Calculated properties

| Crystal | Space group | Method | Result |
|---|---|---|---|
| Cr6CN3 | P1 | r²SCAN | mean Bader charge on chromium atoms 1.08 e; mean Bader charge on carbon atoms -1.62 e; mean Bader charge on nitrogen atoms -1.63 e |
| Zn2LaAsN | Cmcm | r²SCAN | mean Bader charge on lanthanum atoms 1.76 e; mean Bader charge on zinc atoms 0.50 e; mean Bader charge on arsenic atoms -1.09 e; mean Bader charge on nitrogen atoms -1.68 e |
| Au12TiMg3 | P4/mmm | r²SCAN | mean Bader charge on magnesium atoms 1.65 e; mean Bader charge on titanium atoms 1.54 e; mean Bader charge on gold atoms -0.54 e |
| TaMo3Se2S6 | Pmm2 | r2SCAN+rVV10 | mean Bader charge on tantalum atoms 1.88 e; mean Bader charge on molybdenum atoms 1.22 e; mean Bader charge on selenium atoms -0.47 e; mean Bader charge on sulfur atoms -0.77 e |